Within r2SCAN-D4//ωB97X-D3(BJ), gaseous Si2H6 (name: disilane) is found to have an adiabatic ionization potential of 9.43 eV. Within ωB97M-V//ωB97X-D3(BJ), gaseous Os (name: osmium atom) (remark: not checked against measurements) is found to have an adiabatic ionization potential of 8.54 eV. Within ωB97M-V//ωB97X-D3(BJ), gaseous AlCl2(NEtMe) (name: dichloro(ethylmethylamido)aluminium) (remark: not checked against measurements) is found to have an adiabatic ionization potential of 8.27 eV, an adiabatic electron affinity of 0.60 eV and an anion vertical electron detachment energy (VEDE) of 1.72 eV. gaseous SiOCl (name: chlorooxosilicon) was studied in B2GP-PLYP-D3(BJ)//ωB97X-D3(BJ), where its adiabatic ionization potential equals 9.25 eV.